Computed values

monoclinic Ba2Sb2O2Se3 (No. 12)
functional: r²SCAN+rVV10
mean Bader charge on barium atoms: 1.52 e
mean Bader charge on antimony atoms: 1.34 e
mean Bader charge on oxygen atoms: -1.34 e
mean Bader charge on selenium atoms: -1.02 e

triclinic La5NiRe3O16 (No. 2)
functional: r²SCAN+U
incompressibility: 154 GPa

LaMgGe (P4/nmm)
functional: r2SCAN meta-GGA
shear elastic modulus: 42.5 GPa
Young's modulus: 103 GPa
Poisson's ratio: 0.21
calculated density: 5.26 g cm⁻³
bulk modulus: 59.7 GPa
universal anisotropy index A^U: 0.14

fluorite-type PuH2
functional: r2SCAN meta-GGA
calculated band gap: 0.0 eV

hexagonal Zr4NiC3 (No. 194)
functional: r2SCAN meta-GGA
nearest-neighbour bond length d(Zr–C): 2.28 Å
nearest-neighbour bond length d(Zr–Ni): 2.70 Å

Y4IrGa3 (Pmm2)
functional: r2SCAN meta-GGA
shear elastic modulus: 34.4 GPa
Young's modulus: 90.1 GPa
Poisson's ratio: 0.31
calculated density: 6.77 g cm⁻³
bulk modulus: 78.7 GPa
universal anisotropy index A^U: 0.78

triclinic C18H12O14Y2 (No. 2)
functional: r²SCAN+rVV10
Y 4d electron count per atom (filled states): 1.1
VBM-referenced center of mass of the occupied Y 4d partial DOS: -4.05 eV
H 1s electron count per atom (filled states): 0.6
VBM-referenced center of mass of the occupied H 1s partial DOS: -5.66 eV
C 2p electron count per atom (filled states): 2.5
VBM-referenced center of mass of the occupied C 2p partial DOS: -4.64 eV

orthorhombic Y2Zn5Ga (No. 63)
functional: r2SCAN meta-GGA
reflectance (λ = 450 nm): 48 %
reflectance (λ = 550 nm): 50 %
reflectance (λ = 633 nm): 59 %
reflectance (λ = 650 nm): 60 %

monoclinic La6SbAs2Se3 (No. 12)
functional: r²SCAN+rVV10
mean Bader atomic volume of lanthanum: 23.5 Å3
mean Bader atomic volume of antimony: 41.0 Å3
mean Bader atomic volume of arsenic: 35.5 Å3
mean Bader atomic volume of selenium: 34.3 Å3

monoclinic CoTi4Se8 (No. 12)
functional: r2SCAN meta-GGA
Co-3d N(EF) per eV per Co atom: 0.24
Ti-3d N(EF) per eV per Ti atom: 0.87
Se-4p N(EF) per eV per Se atom: 0.079

trigonal HfZrP2 (No. 164)
functional: r2SCAN meta-GGA
volume-normalised absorption cross-section of a small spherical particle in water over 400–700 nm: 18 μm²/μm³
volume-normalised absorption cross-section of a small spherical particle in water over 700–1350 nm: 5.2 μm²/μm³

orthorhombic AgGaPoSe (No. 24)
functional: r²SCAN+rVV10
valence-band separation Ev1 − Ev2: 0.01 eV